First-principles data

| Formula | Symmetry | Theory | Remark | Alloy formation enthalpy from the Fm-3m parent compounds PbS and PbSe [meV/atom] |
|---|---|---|---|---|
| ordered PbSe0.75S0.25 | Pm-3m, no. 221 | PET-OMAD-S (machine-learned potential) | doubtful: the cell and its end members may not have kept one structure | 8.087 |
| ordered PbSe0.25S0.75 | Pm-3m, no. 221 | DFT-LDA | - | 10.06 |
| ordered PbSe0.5S0.5 | P4/mmm, no. 123 | DFT-LDA | doubtful: it includes the strain energy of another functional's geometry | 13.22 |